DFT results

## Mg2CdHg2S5 [I-4m2]
LDA results
electron effective mass m*: 0.13 m_e

## 2H-silver aluminium oxide, biaxial ε∥ = +4.5%, (0001) plane
PBEsol results
softest optical mode frequency at q = 0 (negative if unstable): 50.72 cm⁻¹
direction-averaged optical dielectric constant: 5.706
directionally averaged long-wavelength refractive index: 2.389
linear birefringence (e-ray index minus o-ray index): -0.163

## AlLuSc₂O₆ [P-6m2], uniaxially strained by +1.5% along [0001]
PET-OMat-S (machine-learned potential) results
total energy per atom referenced to zero strain: 1.684 meV/atom
applied uniaxial stress (σ > 0 for tension): 2.948 GPa

## PbHf₂SiO₈ [I-4m2]
PBEsol results
V/N: 12.2 A^3/atom

## LiAgH₂O₂ [Pm], under an applied pressure of 16 GPa
PBEsol results
V/N: 7.9 A^3/atom

## Ga₃Hg [P6₃/mmc]
r2SCAN results
calculated bandgap: 0.00 eV

## ordered Mg₀.₅Cd₀.₅S [P4/mmm]
PET-MAD-S 1.6 (machine-learned potential) results
formation enthalpy: -1.21 eV/atom

## FeCo4 [I4/mmm]
PBE results
DOS near EF (about ±0.2 eV): 0.904 states/eV per atom
spin polarization near the Fermi level: -62.56 %
max. atomic spin moment ms: 2.519 μB

## Mg3H4Se5 [P-3m1], at 2 GPa
HSE06 results
calculated direct gap Eg,dir: 3.428 eV

## SnGeO4 [P21/c]
PBE+D3(BJ) results
calculated bandgap: 0.97 eV

## Cu₃Ag₂Pt [P4mm]
EAM (force field) results
remark: doubtful: it relaxed to a cell whose proportions differ from the given one's by over 8%
softest optical mode frequency at q = 0 (negative if unstable): 57.72 cm⁻¹

## Li2Ag3In3 [Cm]
LDA results
remark: doubtful: it includes the strain energy of another functional's geometry
formation enthalpy: -0.19 eV/atom